Simulation summary

When Mn substituting for Sc in ScAlO3 perovskite [Pnma] (1 in 8) is calculated with DSH, the computed HOMO-LUMO gap is 4.434 eV, the total spin moment per cell is 4 Bohr magnetons and the maximum local spin moment is 3.671 Bohr magnetons.